[optB88-vdW] ZnY2Si2 in #71: electronic density of states near the Fermi level (within about 0.2 eV) = 0.712 states/eV per atom
[PBEsol+SOC] rhombohedral Sb in R-3m, +0.5% biaxial strain in the (11-20) plane (remark: doubtful: the k-mesh, or the interpolation on it, may be too coarse): electronic density of states near the Fermi level (within about 0.2 eV) = 0.068 states/eV per atom
[rMS-RPBEl] 1T-HfTe2 in P-3m1, at 1 GPa: electronic density of states near the Fermi level (within about 0.2 eV) = 0.269 states/eV per atom, average Fermi velocity = 4.485 10⁵ m/s
[MS-PBEl] In2AlMgSr2 in #8, uniaxial strain ∥ [010]: +0.75%: electronic density of states near the Fermi level (within about 0.2 eV) = 0.409 states/eV per atom, strain energy Es = 0.276 meV per atom, tension-positive uniaxial stress = 0.430 GPa
[DFT-HSE06] CV2 in P-3m1, +2.4% uniaxial strain along [11-20] (remark: doubtful: the cells may differ in a second way, such as a distortion that only some of them made, so their differences needn't come from the stated change): electronic density of states near the Fermi level (within about 0.2 eV) = 0.305 states/eV per atom, average Fermi velocity = 4.938 10⁵ m/s, strain energy Es = -3.457 meV per atom, tension-positive uniaxial stress = 1.375 GPa
[HLE17] GeSi3C3Sn in #6: electronic density of states near the Fermi level (within about 0.2 eV) = 0.023 states/eV per atom
[DFT-r2SCAN] Sc3PdAl3Si2 in P-62m: electronic density of states near the Fermi level (within about 0.2 eV) = 0.379 states/eV per atom
[DFT-r2SCAN] MoMgCl6 in #148: electronic density of states near the Fermi level (within about 0.2 eV) = 0.263 states/eV per atom, electron spin polarization in an energy window around EF = 100 %, Hill shear modulus = 21.42 GPa, modulus of elasticity (Hill average) = 51.89 GPa, single-crystal elastic constant C11 = 51.49 GPa, single-crystal elastic constant C12 = 10.48 GPa